Formula; Symmetry; Case; Functional; Remark; Result
bare Si(001)-2×1; -; gain peak (mostly the scissor of NH2 bonded to Si) in the infrared difference spectrum (after less before, reacting groups only, field normal to the surface, 20 cm-1 line width) of the step NH3(g) → NH2* + H* (at the two atoms of one dimer (bare Si and bare Si)), 2.4 nm² surface cell; r²SCAN+rVV10; the product may have lower forms; harmonic wavenumber 1554 cm⁻¹
the reaction Ir(acac)3(g) + Al(CH3CH(CH2)CH3)3(g) → IrAl(s) + 9/2 CH2CCHCCH(g) + 3/2 CO2(g) + 3 CO(g) + 15 H2(g); -; acac: acetylacetonate; optB88-vdW//rev-vdW-DF2; this method missed its lab check, putting depositions too far uphill; "electronic contribution to the reaction energy 26.10 eV; reaction free energy at 200 °C with each gas at 1 bar 6.95 eV; reaction free energy at 300 °C with each gas at 1 bar 3.75 eV; reaction free energy at 400 °C with each gas at 1 bar 0.54 eV"
process H₂O + Si(OH)₃(SnH₃) → Si(OH)₄ + SnH₄ in the aqueous phase; -; 1 mol dm⁻³ in pure water, undissociated forms, no explicit solvent; ωB97M-V/SMD//B3LYP-D4; checked against only a few measurements; "change in Gibbs energy on reaction at 25 °C -107.8 kJ/mol; ΔE_elec of reaction -91.6 kJ/mol"
titanium trialuminide; I4/mmm; Mg diffusion via vacancies, occupying the Al lattice site, associated with a missing Al atom; PBEsol on r²SCAN geometries; "the same calculation in r2SCAN missed its lab check; an upper bound"; activation energy of diffusion at a fixed vacancy concentration 0.76 eV
gas-phase dissociation WF5(NHtBu) → WF5 + NHtBu; -; -; B2GP-PLYP-D3(BJ)//ωB97X-D3(BJ); not checked against measurements; dissociation energy at 0 K 3.48 eV
gas-phase NH₂⁺ formation via e⁻ + WO₂(NH₂)₂ → WO₂(NH₂) + NH₂⁺ + 2e⁻; -; -; r²SCAN-D4//ωB97X-D3(BJ); not checked against measurements; thermochemical threshold at 0 K 15.33 eV
amorphous In-Ga-Zn-O (In:Ga:Zn = 1:1:2); -; O atom (bonded to 1 In, 1 Ga and 2 Zn at 1.89 to 2.18 Å), non-defective cell, melt-quench realization 4; HSE06 on r²SCAN geometries; "such values missed their lab check; a learned potential made the glass"; ¹⁷O quadrupole coupling constant (C_Q) 1.94 MHz
amorphous TiO₂ surface with an OH density of 4.1 nm⁻²; -; tetrakis(dimethylamido)molybdenum adsorbed, 1.46 nm² supercell, gas pressure 10 Pa; transition-state theory on r²SCAN+rVV10; "not checked against measurements; an electron probably moves on adsorption; one patch of a glass that a learned potential made"; log10(θ) at adsorption-desorption equilibrium for the intact molecule, 250 °C, reactions ignored 0.0